CaCu₂Al [P6₃/mmc]
functional: PET-OMAD-S (machine-learned potential)
remark: without LO-TO splitting
top optical phonon: 337 cm-1

TaNbSn [I4mm]
functional: PET-MAD-S 1.6 (machine-learned potential)
remark: without LO-TO splitting
top optical phonon: 197 cm-1

LaPdCuSn₂ [P4/nmm]
functional: MACE-MPA-0 (machine-learned potential)
remark: without LO-TO splitting
top optical phonon: 183 cm-1

Ti₅Mn₄Cu [P4/mmm]
functional: DFT-PBEsol
remark: without LO-TO splitting
top optical phonon: 324 cm-1

LaRhSn₃ [I4mm]
functional: DFT-PBEsol
remark: without LO-TO splitting
top optical phonon: 235 cm-1

ordered K₂.₅Li₀.₅Sb [R3̄m]
functional: PET-OMAD-S+D3(BJ) (machine-learned potential)
remark: without LO-TO splitting
top optical phonon: 506 cm-1

Nb₈Rh [I4/mmm]
functional: PET-MAD-S 1.6 (machine-learned potential)
remark: without LO-TO splitting
top optical phonon: 225 cm-1

Ti₄CoZn₃ [P4/mmm]
functional: DFT-r2SCAN
remark: without LO-TO splitting
top optical phonon: 299 cm-1

MgTi₂C [P6₃/mmc]
functional: PET-OMAD-S (machine-learned potential)
remark: without LO-TO splitting
top optical phonon: 679 cm-1

SrAuP [P2₁3]
functional: DFT-PBEsol
remark: without LO-TO splitting
top optical phonon: 311 cm-1

Co₅Pt₂ [C2/m]
functional: EAM (force field)
remark: without LO-TO splitting
top optical phonon: 261 cm-1

Sc₂Ag₂Al [Cmmm]
functional: PET-OMat-S (machine-learned potential)
remark: without LO-TO splitting
top optical phonon: 275 cm-1

FeCo₄Al₃ [P4/mmm]
functional: DFT-PBEsol
remark: without LO-TO splitting
top optical phonon: 403 cm-1

ordered SnS₁.₂Se₀.₈ [C2/m]
functional: rVV10
remark: without LO-TO splitting
top optical phonon: 291 cm-1

HfPdSi [P2₁/m]
functional: MACE-MPA-0 (machine-learned potential)
remark: without LO-TO splitting
top optical phonon: 343 cm-1

KSnFBr₂ [P2₁/m]
functional: rVV10
remark: without LO-TO splitting
top optical phonon: 399 cm-1

CaMg₅Cu₂ [Immm]
functional: PET-MAD-S 1.6 (machine-learned potential)
remark: without LO-TO splitting
top optical phonon: 288 cm-1

PdAu₃Al [C2/m]
functional: EAM (force field)
remark: without LO-TO splitting
top optical phonon: 244 cm-1

CaMgPt₂Al₂ [P3̄m1]
functional: MACE-MPA-0 (machine-learned potential)
remark: without LO-TO splitting
top optical phonon: 320 cm-1

FeCo₄Ni₂ [R3m]
functional: MEAM (force field)
remark: without LO-TO splitting
top optical phonon: 380 cm-1

CoNiB [Fdd2]
functional: DFT-PBEsol
remark: without LO-TO splitting
top optical phonon: 724 cm-1

AgCuAl₄ [P3m1]
functional: SevenNet-l3i5 (machine-learned potential)
remark: without LO-TO splitting
top optical phonon: 319 cm-1

BaSeS [Cmcm]
functional: PET-OMat-S+D3(BJ) (machine-learned potential)
remark: without LO-TO splitting
top optical phonon: 352 cm-1

Co₅Ga₆ [Immm]
functional: DFT-PBEsol
remark: without LO-TO splitting
top optical phonon: 293 cm-1